HCOOH adsorbed on Ru(0001) precovered with 3.1 Me-amd per nm², 1.59 nm² cell, Me-amd: N,N'-dimethylacetamidinate by RPBE//rev-vdW-DF2 (remark: the same calculation in rev-vdW-DF2 missed its lab check on clean surfaces; the clean surface's cell may differ in width; it binds differently on the clean surface) => change in E_ads with respect to the pristine surface (positive = less strongly bound) 0.71 eV
Ir(hfac)(CO)2 adsorbed on Ir(211) precovered with 5.5 O per nm², 1.82 nm² cell, hfac: hexafluoroacetylacetonate by r²SCAN+rVV10//rev-vdW-DF2 (remark: the same calculation in rev-vdW-DF2 missed its lab check on clean surfaces; the layer rearranges into a higher form than its reference, and a lower one may exist; an adsorbed state may be short-lived; the search may have missed a lower arrangement of the layer) => change in E_ads with respect to the pristine surface (positive = less strongly bound) 2.42 eV
H(ads) on Rh(211) with 1.7 C5H4Et(ads) per nm² already present, simulation cell of 1.78 nm² in the surface plane by rev-vdW-DF2 (remark: this method missed its lab check on clean surfaces; the clean surface's cell may differ in width) => change in E_ads with respect to the pristine surface (positive = less strongly bound) 0.06 eV
(CH3)3CN-precovered Mo(110) (2.9 (CH3)3CN per nm²) with adsorbed CH3CHOH, simulation cell of 1.75 nm² in the surface plane by optB88-vdW//rev-vdW-DF2 (remark: the same calculation in rev-vdW-DF2 missed its lab check on clean surfaces; the clean surface's cell may differ in width) => change in E_ads with respect to the pristine surface (positive = less strongly bound) 0.33 eV
SiH2Cl2 on Si-terminated TaSi2(10-12) with a preadsorbed CH3O density of 7.9 × 10¹⁴ cm⁻², simulation cell of 1.53 nm² in the surface plane by rev-vdW-DF2 (remark: this method missed its lab check on clean surfaces; the surface itself rearranges; the layer rearranges into a lower form than its reference; an adsorbed state may be short-lived; it may split as it lands; the layer has a lower arrangement that the search missed; the search may have missed a lower arrangement of the layer; may include a further rebuilding of the surface; it binds differently on the clean surface) => change in E_ads with respect to the pristine surface (positive = less strongly bound) 0.55 eV
CH3CH(CH2)CH3 adsorbed on Al-terminated θ-CuAl2(001) precovered with 2.7 (Cp) per nm², simulation cell of 1.83 nm² in the surface plane by r²SCAN+rVV10//rev-vdW-DF2 (remark: the same calculation in rev-vdW-DF2 missed its lab check on clean surfaces; the layer rearranges into a higher form than its reference, and a lower one may exist; the clean surface's cell may differ in width) => change in E_ads with respect to the pristine surface (positive = less strongly bound) 0.92 eV
adsorbed CoH(PF3)4 on CoSi(100) (mixed Co/Si termination, Co precoverage 20.5 nm⁻²), simulation cell of 1.56 nm² in the surface plane by RPBE//rev-vdW-DF2 (remark: the same calculation in rev-vdW-DF2 missed its lab check on clean surfaces; may include the slab's own magnetism; it may split as it lands; it binds differently on the clean surface) => change in E_ads with respect to the pristine surface (positive = less strongly bound) 0.34 eV